{"formula": "WN", "sg": "P63mc", "case": "(10-10) surface, 10.0 Å film", "xc": "DFT-PBE", "remark": "doubtful: it includes the strain energy of another functional's geometry", "surface formation energy [J m-2]": 1.0}
{"formula": "ordered InSe0.5S0.5", "sg": "R3m, no. 160", "case": "two-dimensional (2D) nanosheet, number of layers: 2", "xc": "PBE+D3(BJ)", "energy of cleavage [J m-2]": 0.3}